{"compound": "amorphous In-Ga-Zn oxide (In:Ga:Zn = 10:1:1)", "system": "In atom (bonded to 6 O; 3.36 Å from the defect) at an O vacancy holding one H (charge -1; as H on metal; the missing O was bonded to 4 In; nearest metals In at 2.0 Å, In at 2.0 Å, In at 2.5 Å, In at 2.5 Å and Zn at 3.4 Å)", "method": "HSE06 on r²SCAN geometries", "remark": "such values missed their lab check, which had only other elements; a learned potential made the glass; it may ionize in a larger cell; metals trap two of the electrons, and in HSE06 such forms are almost never as stable as charge +1", "¹¹⁵In quadrupolar coupling constant C_Q [MHz]": -190}
{"compound": "β-Ga2O3 (C2/m) with Ta on 4.17% of the Ga sites (1.6×10²¹ cm⁻³)", "system": "periodic array of neutral dopants, site beside 6 O, at the undoped r2SCAN lattice, site symmetry m, no spin-orbit coupling", "method": "HSE06 on r²SCAN geometries", "remark": "not checked against measurements", "carrier group velocity at the Fermi surface divided by that of the pristine host band, corrected for the array's zone folding": 1, "retained spectral weight (unfolded band, Fermi surface) [%]": 96, "Ta-derived fraction of the band at the Fermi level E_F [%]": 1.5, "wavefunction weight of the undoped band on the replaced atom at k_F [%]": 2.1}
{"compound": "amorphous Ga-Zn oxide (Ga:Zn = 5:1)", "system": "Ga atom (bonded to 4 O at 1.79 to 1.88 Å) (the higher in coupling of 2 such), defect-free, quenched sample 8", "method": "r²SCAN with semicore states", "remark": "such values missed their lab check; a learned potential made the glass", "nuclear quadrupole coupling constant C_Q of ⁷¹Ga [MHz]": -20.3}
{"compound": "a single Pt adatom at an A step (with a square microfacet) of Rh(111)", "method": "transition-state theory on PBEsol", "remark": "the same calculation in r2SCAN+rVV10 missed its lab check on barriers", "k_hop,down per path (T = 25 °C) [s⁻¹]": 180, "k_hop,down per path (T = 100 °C) [s⁻¹]": 17000, "k_hop,down per path (T = 250 °C) [s⁻¹]": 3.3e+06, "k_hop,down per path (T = 400 °C) [s⁻¹]": 6e+07}
{"compound": "a Se vacancy with added 2 F near the interface of amorphous Al2O3 on monolayer WSe2", "system": "1.6 Å into the monolayer WSe2 from interface 1", "method": "r²SCAN+rVV10", "remark": "one site in one model; the passivant doesn't stay bonded at the defect; includes a wider rearrangement of the stack; the same calculation in HSE06 missed its lab check", "ε(-1/-3) − E_VBM (monolayer WSe2) [eV]": 1.33}
{"compound": "V_O + 2H defect close to the interface of Al2O3 on In0.5Ga0.5As(001) with cation termination", "system": "0.1 Å below interface 1 on the In0.5Ga0.5As side, top Al2O3/cation-terminated In0.5Ga0.5As(001) interface", "method": "TASK", "remark": "one site in one model; a metastable level in HSE06; the same calculation in HSE06 missed its lab check", "+2/+1 trap level above the In0.5Ga0.5As valence band edge [eV]": 0.60}
{"compound": "gaseous Rh(NH3)", "system": "name: amminerhodium", "method": "B2GP-PLYP-D3(BJ)//ωB97X-D3(BJ)", "remark": "not checked against measurements", "adiabatic electron affinity for forming the anion as weakly bound fragments [eV]": 0.31, "VDE (anion optimizes to a loose complex of fragments) [eV]": 1.15}
{"compound": "Co", "space_group": "Fm-3m", "system": "P at a vacancy trap site, FM state, P 12-fold coordinated to Co, vacancy formation energy included, P chemical potential from P2(g)", "method": "PBEsol on rescaled RPBE geometries", "remark": "not checked against measurements", "E_sol (no ZPE) [eV]": -2.34, "dissolution energy with RPBE zero-point correction [eV]": -2.33}
{"compound": "otherwise clean Si0.5Ge0.5(001)-2×1, strained to the lattice of Si (−2.0%)", "system": "reaction BCl2* → BCl* + Cl* (decomposition of an adsorbed fragment; the group's Cl moves to a surface Si atom that is two bonds from its site, and its B atom bonds to a surface Ge atom that is two bonds from its site) at the two atoms of one dimer (Si-BCl2 and Si-Cl), 2.36 nm² cell", "method": "HSE06-D3(BJ)//r²SCAN+rVV10", "remark": "r2SCAN+rVV10 missed its lab check on barriers; a state with two lone dangling bonds may have a lower, spin-polarized form; may be too high, as neighbouring dimers tilt alike at a saddle; one random arrangement of the alloy; the saddle covers only part of the step", "activation energy [eV]": 0.91}
{"compound": "Ge at the Σ17(410)[001] STGB in fcc Cu", "system": "most favorable segregation site, 1 solute per 0.79 nm²", "method": "r2SCAN", "solute-to-nearest-Cu distance for the Ge solute [angstrom]": 2.31, "QTAIM charge of the Ge solute [e]": -0.04, "Voronoi volume of the Ge solute [Å3]": 12.4}
{"compound": "metal-insulator-metal stack (amorphous HfO2, TiN(001) electrodes)", "system": "Ti atom (bonded to 5 N at 2.01 to 2.16 Å; 2.2 Å from the defect's centre; in the electrode's outer plane) at an O vacancy (2.2 Å into the amorphous HfO2 from the electrode's outer plane) in a stack", "method": "r²SCAN ΔSCF", "remark": "atoms' shifts narrowly missed their lab check; one small model of the interface; the stack has a lower, rebuilt form; includes a wider rearrangement of the stack; atoms move off their sites", "Ti 2p3/2 BE (vs. E_F, calibrated to one measured line) [eV]": 455.06, "Ti 2p core-level shift relative to the mean binding energy inside the defect-free electrode [eV]": -0.12}
{"compound": "the gas-phase protolysis Ga(CH3)3 + HN(CH3)2 → Ga(N(CH3)2)(CH3)2 + CH4", "method": "PBE0-D3(BJ)//ωB97X-D3(BJ)", "H(products) − H(reactants) at 298 K [kJ/mol]": -66.9}
{"compound": "gas-phase conversion of SiBr4 to SiBr3NHC(CH3)3 via protonolysis by (CH3)3CNH2 with release of HBr", "method": "r²SCAN-D4//ωB97X-D3(BJ)", "remark": "the same calculation in ωB97M-V missed its lab check on activation energies", "enthalpy barrier at 298 K with respect to the free reactants on the singlet potential energy surface [kJ/mol]": 34.8}
{"compound": "bare, unpassivated (-111) surface of the monoclinic polymorph of HfO2", "system": "Ta atom (in F4Ta; bonded to 4 F, and to 3 O of the surface) of reacted TaF5 (split into F4Ta (on Hf and O) and F (on Hf)), coverage = 0.76/nm2", "method": "r²SCAN on r²SCAN+rVV10 geometries", "remark": "other products may be lower", "Bader atomic charge q(Ta) in the electronic ground state [e]": 3.02, "Bader charge on Ta in the core-hole state, including the charge of the hole [e]": 2.94, "Bader electrons gained by the adsorbate upon core-hole creation (overestimates the charge transfer)": 0.64}
{"compound": "bare Ni(111)", "system": "ordered monolayer of the thiol C11H24OS (R-SH → RS* + ½ H2, R = 11-hydroxyundecyl), 5.5 molecules per nm², 2 per cell", "method": "rev-vdW-DF2", "remark": "not checked against measurements", "grafting energy per molecule from the vapour onto the ungrafted surface (favourable when negative) [eV]": -2.61, "grafting energy per unit area from the vapour onto the ungrafted surface (negative = favourable) [eV/nm²]": -14.3, "substrate workfunction (WF) before SAM deposition [eV]": 5.37}
{"compound": "gaseous NbF4(NHMe)", "system": "name: tetrafluoro(methylamido)niobium", "method": "binary-encounter-Bethe (BEB) theory on G0W0 levels//ωB97X-D3(BJ)", "remark": "not checked against measurements", "peak electron-impact TICS [Å²]": 13.8, "position of the maximum in the electron ionisation cross-section [eV]": 100}